Computed values

The (1 1 0) surface of FeAs₄ in C2/m, #12 (10.5 Å thin film) was studied in DFT-PBEsol, where its D(E) averaged from about 0.2 eV below to about 0.2 eV above EF equals 0.478 states/eV per atom.
The (1 0 0) surface of AlGa₂PtLa in Imm2, #44 (12.8 Å thin film) was studied in DFT-PBEsol, where its D(E) averaged from about 0.2 eV below to about 0.2 eV above EF equals 0.590 states/eV per atom.
The (0 0 1) surface of Au₄Pd₄Hf in I4/mmm, #139 (3.9 Å thin film) was studied in DFT (r2SCAN) (remark: doubtful), where its D(E) averaged from about 0.2 eV below to about 0.2 eV above EF equals 0.269 states/eV per atom.
The (11-20) surface of Mo₃W₄ in R3m, #160 (6.7 Å thin film) was studied in DFT-PBEsol, where its D(E) averaged from about 0.2 eV below to about 0.2 eV above EF equals 0.901 states/eV per atom.
The (010) surface of ScPt2Si in Cmcm (14.6 Å film) was studied in vdW-DF-cx, where its D(E) averaged from about 0.2 eV below to about 0.2 eV above EF equals 0.289 states/eV per atom.
Within MS0, MnPdCaGe₂ in I-4m2, #119 is found to have a D(E) averaged from about 0.2 eV below to about 0.2 eV above EF of 0.414 states/eV per atom, a spin polarisation of the electronic states near the Fermi level of 20.25 % and a max. atomic spin moment ms of 3.776 μB.
The (11-20) surface of FeLa in R-3m, #166 (3.9 Å thin film) was studied in DFT-PBEsol, where its D(E) averaged from about 0.2 eV below to about 0.2 eV above EF equals 1.406 states/eV per atom, its spin polarisation of the electronic states near the Fermi level equals -1.84 % and its max. atomic spin moment ms equals 0.987 μB.
Within mBEEF, PdRhAs in P-62m, #189 is found to have a D(E) averaged from about 0.2 eV below to about 0.2 eV above EF of 0.253 states/eV per atom.